crystal, space group, method, remark, ΔH_mix relative to RhPt₂Zn (Cmmm) and RhPt₂Cd (Cmmm) [meV per atom]
Rh3Pt6ZnCd2, C2/m, WC, doubtful: it includes the strain energy of another functional's geometry, 5.556